Calculated properties

GdBi2O4I [P4/mmm] was studied in r2SCAN meta-GGA, where its mean Gd spin moment together with the spin it induces in its surroundings equals 7 μB.
Within r2SCAN meta-GGA, intermetallic MgRu₂Sn [Fm-3m, cubic] is found to have a mean Ru spin moment together with the spin it induces in its surroundings of 0.25 μB.
Within r2SCAN meta-GGA, LaNiRhSi₂ (lanthanum nickel rhodium silicide) [I-4m2, tetragonal] is found to have a mean Ni spin moment together with the spin it induces in its surroundings of 0.60 μB and a mean Rh spin moment together with the spin it induces in its surroundings of 0.35 μB.
Ti3RhPtIn3 [P-6] was studied in r2SCAN meta-GGA, where its mean Ti spin moment together with the spin it induces in its surroundings equals 0.45 μB.
Rb₃AgZn₂F₉ (rubidium silver zinc fluoride) [P-3m1, trigonal] was studied in r2SCAN meta-GGA, where its mean Ag spin moment together with the spin it induces in its surroundings equals 1 μB.
Within r2SCAN+U+rVV10, (NH₄)₂Ni(H₂P₂O₇)₂·2H₂O [P-1, triclinic] is found to have a mean Ni spin moment together with the spin it induces in its surroundings of 2 μB.
Ti2Co2Zn [P4/mbm] was studied in r2SCAN meta-GGA, where its mean Co spin moment together with the spin it induces in its surroundings equals 0.41 μB.
PdAs₂F₁₂ [P-1, triclinic] was studied in r2SCAN+rVV10, where its mean Pd spin moment together with the spin it induces in its surroundings equals 2 μB.
La₂MgVO₆ (lanthanum magnesium vanadium oxide) [P2₁/c, monoclinic] was studied in r2SCAN+U, where its mean V spin moment together with the spin it induces in its surroundings equals 1 μB.
Within r2SCAN meta-GGA, SrLaFe₂O₆ (strontium lanthanum iron oxide) [R32, rhombohedral] is found to have a mean Fe spin moment together with the spin it induces in its surroundings of 4.34 μB.
intermetallic Ti₂RhAu [I4/mmm, tetragonal] was studied in r2SCAN meta-GGA, where its mean Ti spin moment together with the spin it induces in its surroundings equals 0.69 μB.
monoclinic nickel tungstate was studied in r2SCAN+U, where its mean Ni spin moment together with the spin it induces in its surroundings equals 2 μB.
Within r2SCAN+U+rVV10, Cs₃MnI₅ (cesium manganese iodide) [I4/mcm, tetragonal] is found to have a mean Mn spin moment together with the spin it induces in its surroundings of 5 μB.
Ag2HgRuF8 [P2/m] was studied in r2SCAN meta-GGA, where its mean Ru spin moment together with the spin it induces in its surroundings equals 2 μB.
Within r2SCAN meta-GGA, Au₂NbVS₄ (gold niobium vanadium sulfide) [P-6m2, hexagonal] (remark: With all its spins parallel, the crystal lies 56 meV per spin above this order in r2SCAN, which is far less than in the model. So its spins don't follow the model, and none of these values can be relied on) is found to have a mean V spin moment together with the spin it induces in its surroundings of 0.87 μB.
Ca₂CoWO₆ (calcium cobalt tungsten oxide) [C2/m, monoclinic] was studied in r2SCAN+U, where its mean Co spin moment together with the spin it induces in its surroundings equals 3 μB.
Within r2SCAN meta-GGA, hollandite-type Ru₄KO₈ (remark: With all its spins parallel, the crystal lies 65 meV per spin above this order in r2SCAN, which is far less than in the model. So its spins don't follow the model, and none of these values can be relied on) is found to have a mean Ru spin moment together with the spin it induces in its surroundings of 1.29 μB.
NaNiFeF6 [P-31c] was studied in r2SCAN+U, where its mean Ni spin moment together with the spin it induces in its surroundings equals 2 μB and its mean Fe spin moment together with the spin it induces in its surroundings equals 5 μB.
CsRbGd2O4 [P-6m2] was studied in r2SCAN meta-GGA, where its mean Gd spin moment together with the spin it induces in its surroundings equals 7 μB.
Within r2SCAN meta-GGA, Fr₂KCdF₆ (francium potassium cadmium fluoride) [Fm-3m, cubic] is found to have a mean Cd spin moment together with the spin it induces in its surroundings of 0.33 μB and a mean F spin moment together with the spin it induces in its surroundings of 0.11 μB.
SrFeGe3 [I4mm] was studied in r2SCAN meta-GGA (remark: With all its spins parallel, the crystal lies 9.8 meV per spin above this order in r2SCAN, which is far less than in the model. So its spins don't follow the model, and none of these values can be relied on), where its mean Fe spin moment together with the spin it induces in its surroundings equals 2.08 μB.
CuRuTaO₆ (copper ruthenium tantalum oxide) [Pc, monoclinic] was studied in r2SCAN meta-GGA, where its mean Cu spin moment together with the spin it induces in its surroundings equals 1.02 μB and its mean Ru spin moment together with the spin it induces in its surroundings equals 2.62 μB.
Within r2SCAN+U, Na₂VF₅ (sodium vanadium fluoride) [C2/c, monoclinic] is found to have a mean V spin moment together with the spin it induces in its surroundings of 2 μB.
Within r2SCAN meta-GGA, Sc₂CrInC (scandium chromium indium carbide) [P4/mmm, tetragonal] is found to have a mean Cr spin moment together with the spin it induces in its surroundings of 2.73 μB.